| formula | symmetry | system | theory | result |
|---|---|---|---|---|
| cubic La4PoTe3 | Pm-3m | - | r²SCAN | lattice constant a 6.533 Å |
| Cu7In | Fm-3m | Fe substituting for Cu (next to 10 Cu and 2 In), 1 in 28 | r²SCAN | lattice constant a 7.411 Å; mean distance from the doped site to its 12 nearest neighbours 2.623 Å; change in volume per atom 0.237 % |
| tetragonal Ti2FeCoSb2 | P-4m2 | W incorporated on the Ti sublattice, 1 of 8 replaced | PBEsol | lattice constant a 4.123 Å; lattice constant c 5.826 Å; mean distance from the doped site to its 4 nearest neighbours 2.457 Å; change in volume per atom -0.738 % |
| CaYRh4Ge4 | Cmmm | Co substituting for Rh, 1 in 12 | r²SCAN | lattice constant a 5.820 Å; lattice constant b 5.820 Å; lattice constant c 10.31 Å; mean distance from the doped site to its 4 nearest neighbours 2.359 Å; change in volume per atom -0.837 % |